Computed values

compound & symmetry & case & theory & remark & harmonic mean of the directional hole effective masses [mₑ] \\
\hline
C2H6Zn & P21/c, monoclinic & external pressure of 2 GPa & PBEsol+D3(BJ) & doubtful & 1.573 \\
HfCdSiO5 & C2/c, monoclinic & - & r2SCAN meta-GGA & doubtful & 3.156 \\